hydrogen-passivated silicon (001) 2×1 surface having SB steps with rebonded edge atoms, reaction Si3H8(g) + H* → Si2H5* + SiH4(g) (exchange with a surface group; the molecule's Si atom gives one of its own H atoms to the leaving group, and takes the surface's) at a surface Si atom that is rebonded to a step, 4.73 nm² cell by r²SCAN+rVV10 → d(Si–Si) at the TS (bond formed) 3.41 Å, TS bond distance Si-H, shorter of the two bonds formed in the reaction 1.61 Å, TS bond distance Si-H, longer of the two bonds formed in the reaction 2.21 Å, d(Si–Si) at the TS (bond cleaved) 2.78 Å, transition-state interatomic distance of the Si–H bond broken in the reaction, smaller of two values 1.52 Å, TS bond length of the longer of the two Si–H bonds that are cleaved 1.68 Å